orthorhombic NbW3Si3Ge (space group Pmm2); rSCAN; D(E) averaged from about 0.4 eV below to about 0.4 eV above E_F: 0.559 states/eV per atom
beta-nickel monoaluminide; DFT-r2SCAN; D(E) averaged from about 0.4 eV below to about 0.4 eV above E_F: 0.418 states/eV per atom
rutile vanadium(IV) oxide, (001) biaxial strain, ε_∥ = +2.4%; WC; D(E) averaged from about 0.4 eV below to about 0.4 eV above E_F: 0.562 states/eV per atom; spin polarisation near the Fermi level: 75.18 %; maximum spin magnetic moment on a single atom: 0.994 μB
monoclinic AsSbSeTe2 (space group C2); DFT-PBE; D(E) averaged from about 0.4 eV below to about 0.4 eV above E_F: 0.547 states/eV per atom
manganese aluminium boride MAB phase, Co dopant on a Mn site (Co_Mn), 1 out of 10; DFT-PBEsol; D(E) averaged from about 0.4 eV below to about 0.4 eV above E_F: 0.572 states/eV per atom; spin polarisation near the Fermi level: 4.51 %; total magnetic moment per cell: 3.339 μB; maximum spin magnetic moment on a single atom: 0.706 μB
hexagonal YRu3B2 (space group P6/mmm), neutral Ru monovacancy (V_Ru), 36-atom host supercell; DFT-PBEsol; D(E) averaged from about 0.4 eV below to about 0.4 eV above E_F: 0.645 states/eV per atom
cubic TeSe3 (space group Im-3m); PBE+D3; D(E) averaged from about 0.4 eV below to about 0.4 eV above E_F: 0.524 states/eV per atom
Ti3Nb2CN4 (space group Cm), Ta substituting for Nb (next to 2 C and 4 N), 25% Ta; DFT-r2SCAN; D(E) averaged from about 0.4 eV below to about 0.4 eV above E_F: 0.385 states/eV per atom
orthorhombic Ta5NbN6 (space group Pmm2); SCAN; D(E) averaged from about 0.4 eV below to about 0.4 eV above E_F: 0.057 states/eV per atom
Zr2S3Se (space group P3m1); r2SCAN+rVV10 (remark: doubtful); D(E) averaged from about 0.4 eV below to about 0.4 eV above E_F: 0.165 states/eV per atom
tetragonal ordered Hf0.5Ti0.5C (space group P4/mmm), neutral Ti-on-Hf antisite (Ti_Hf), 32-atom host supercell; DFT-PBEsol; D(E) averaged from about 0.4 eV below to about 0.4 eV above E_F: 0.158 states/eV per atom
PtCuAl4 (space group P4/mmm); SCAN; D(E) averaged from about 0.4 eV below to about 0.4 eV above E_F: 0.332 states/eV per atom
Pb2Si3Ge5 (space group I-4m2), P substituting for Ge (site 1 of 3), 10% P; DFT-PBE; D(E) averaged from about 0.4 eV below to about 0.4 eV above E_F: 0.189 states/eV per atom
rock salt titanium mononitride, neutral O in an interstitial position (O_i), 32-atom host supercell; RPBE; D(E) averaged from about 0.4 eV below to about 0.4 eV above E_F: 0.427 states/eV per atom
trigonal HfPtSe2Te2 (space group P3m1), Bi dopant on a Te site (Bi_Te) (next to 3 Pt), 1 out of 8; r2SCAN+D3(BJ)-ATM; D(E) averaged from about 0.4 eV below to about 0.4 eV above E_F: 0.286 states/eV per atom
tetragonal Hf4C3N (space group P4/mmm), (001) biaxial strain, ε_∥ = +1.6%; DFT-PBE; D(E) averaged from about 0.4 eV below to about 0.4 eV above E_F: 0.194 states/eV per atom